Simulation summary

Y2NiGaGe5 [Amm2]
functional: DFT-r2SCAN
4d orbital population per Y atom (occupied states): 2.2
occupied Y 4d band centre relative to EF: -2.57 eV
3d orbital population per Ni atom (occupied states): 8.9
occupied Ni 3d band centre relative to EF: -2.13 eV
4s orbital population per Ga atom (occupied states): 1.1
occupied Ga 4s band centre relative to EF: -6.48 eV

HfPt5Si [P4/mmm, tetragonal]
functional: DFT-r2SCAN
5d orbital population per Hf atom (occupied states): 2.9
occupied Hf 5d band centre relative to EF: -4.43 eV
5d orbital population per Pt atom (occupied states): 9.0
occupied Pt 5d band centre relative to EF: -4.32 eV
3p orbital population per Si atom (occupied states): 2.9
occupied Si 3p band centre relative to EF: -5.62 eV

C8H8Cl2N4Zn [Ccce]
functional: r²SCAN+rVV10
1s orbital population per H atom (occupied states): 0.7
barycentre of the filled part of the H 1s band referenced to the valence band edge Ev: -6.22 eV
3p orbital population per Cl atom (occupied states): 5.7
barycentre of the filled part of the Cl 3p band referenced to the valence band edge Ev: -0.74 eV

Cu2HgSnTeS3 [Cm]
functional: DFT-r2SCAN
3d orbital population per Cu atom (occupied states): 9.8
occupied Cu 3d band centre relative to EF: -2.05 eV
5d orbital population per Hg atom (occupied states): 10
occupied Hg 5d band centre relative to EF: -7.39 eV
5s orbital population per Sn atom (occupied states): 1.3
occupied Sn 5s band centre relative to EF: -8.79 eV

Mg3RuZn8 [P3m1, trigonal]
functional: DFT-r2SCAN
4d orbital population per Ru atom (occupied states): 8.0
occupied Ru 4d band centre relative to EF: -1.83 eV
3d orbital population per Zn atom (occupied states): 10
occupied Zn 3d band centre relative to EF: -8.06 eV

Ce2NCl2F [Ibam, orthorhombic]
functional: r²SCAN+U
5d orbital population per Ce atom (occupied states): 1.3
barycentre of the filled part of the Ce 5d band referenced to the valence band edge Ev: -3.91 eV
4f orbital population per Ce atom (occupied states): 1.2
barycentre of the filled part of the Ce 4f band referenced to the valence band edge Ev: -0.27 eV
2p orbital population per N atom (occupied states): 3.8
barycentre of the filled part of the N 2p band referenced to the valence band edge Ev: -2.21 eV

CoV3O8 [Iba2, orthorhombic]
functional: r²SCAN+U
3d orbital population per Co atom (occupied states): 7.1
barycentre of the filled part of the Co 3d band referenced to the valence band edge Ev: -3.06 eV
3d orbital population per V atom (occupied states): 2.9
barycentre of the filled part of the V 3d band referenced to the valence band edge Ev: -4.23 eV
2p orbital population per O atom (occupied states): 4.8
barycentre of the filled part of the O 2p band referenced to the valence band edge Ev: -3.80 eV

ordered TiNBr0.5Cl0.5 [Pmm2, orthorhombic]
functional: r²SCAN+rVV10
3d orbital population per Ti atom (occupied states): 2.2
barycentre of the filled part of the Ti 3d band referenced to the valence band edge Ev: -3.50 eV
2p orbital population per N atom (occupied states): 4.1
barycentre of the filled part of the N 2p band referenced to the valence band edge Ev: -3.27 eV
4p orbital population per Br atom (occupied states): 5.3
barycentre of the filled part of the Br 4p band referenced to the valence band edge Ev: -2.39 eV

Yb2OS2 [P21/c, monoclinic]
functional: DFT-r2SCAN
5d orbital population per Yb atom (occupied states): 1.6
occupied Yb 5d band centre relative to EF: -3.89 eV
4f orbital population per Yb atom (occupied states): 13.2
occupied Yb 4f band centre relative to EF: -1.77 eV
2p orbital population per O atom (occupied states): 4.9
occupied O 2p band centre relative to EF: -3.28 eV

Ba5In [C2/m]
functional: DFT-r2SCAN
5p orbital population per Ba atom (occupied states): 6.0
occupied Ba 5p band centre relative to EF: -14.64 eV
5s orbital population per In atom (occupied states): 1.8
occupied In 5s band centre relative to EF: -4.99 eV
5p orbital population per In atom (occupied states): 3.3
occupied In 5p band centre relative to EF: -0.88 eV

Sr3CaCu [P21/m, monoclinic]
functional: DFT-r2SCAN
3d orbital population per Cu atom (occupied states): 9.9
occupied Cu 3d band centre relative to EF: -2.92 eV

La3GeTe2 [C2/c]
functional: r²SCAN+rVV10
5d orbital population per La atom (occupied states): 2.1
4f orbital population per La atom (occupied states): 0.2
occupied La 4f band centre relative to EF: -2.02 eV
4s orbital population per Ge atom (occupied states): 1.4
occupied Ge 4s band centre relative to EF: -7.71 eV
4p orbital population per Ge atom (occupied states): 3.1